formula  space group  case  functional  remark  surface energy [J/m2]
orthorhombic CuNaF$_3$  Pnma, #62  (100) face, 8.3 Å thick film  r2SCAN+D3(BJ)  doubtful: it includes the strain energy of another functional's geometry  0.51
TaNbWSi6  Fmm2  (100) surface, 6.9 Å film  HSE  doubtful: it includes the strain energy of another functional's geometry  2.36
tetragonal Zn$_3$Au$_2$Nb  P4/mmm, #123  (110) face, 8.1 Å thick film  r²SCAN  -  1.34
orthorhombic NiNbAs  Pnma, #62  (100) face, 9.4 Å thick film  PET-OMat-S (machine-learned potential)  -  2.02
InGa4PSb4  R3m  (11-20) surface, 6.4 Å film  PET-OMat-S (machine-learned potential)  -  0.40
CaMgGe  Pnma  (001) surface, 16.6 Å film  PET-OMat-S+D3(BJ) (machine-learned potential)  -  1.08
Cd2Hg2SSe3  P3m1  (11-20) surface, 8.6 Å film  MACE-MPA-0 (machine-learned potential)  -  0.16
rhombohedral WRbCl$_6$  R$\bar{3}$m, #166  (11$\bar{2}$0) face, 9.5 Å thick film  GGA-PBEsol  -  0.04
Na2CdSiSe4  I-42m  (001) surface, 9.9 Å film  GGA-PBEsol  -  0.74
monoclinic In$_2$Se  C2/m, #12  (110) face, 7.8 Å thick film  r²SCAN  doubtful: it includes the strain energy of another functional's geometry  0.24
orthorhombic Ag$_3$PSe$_4$  Pmn2$_1$, #31  (100) face, 15.7 Å thick film  LDA  doubtful: it includes the strain energy of another functional's geometry  0.43
tetragonal NiSrSi$_3$  I4mm, #107  (100) face, 8.3 Å thick film  MACE-MPA-0 (machine-learned potential)  -  0.93
orthorhombic ZnHgSSe  P222$_1$, #17  (110) face, 8.1 Å thick film  WC  doubtful: it includes the strain energy of another functional's geometry  0.26
tetragonal Co$_4$HfGe$_6$  I$\bar{4}$2m, #121  (001) face, 12.8 Å thick film  HISS  doubtful: it includes the strain energy of another functional's geometry  1.58
Fr2NiCl6  Fm-3m  (110) surface, 7.3 Å film  HISS+SOC  doubtful: it includes the strain energy of another functional's geometry  0.10
rhombohedral CdCN$_2$  R$\bar{3}$m, #166  (10$\bar{1}$0) face, 5.1 Å thick film  HSE  doubtful: it includes the strain energy of another functional's geometry  0.95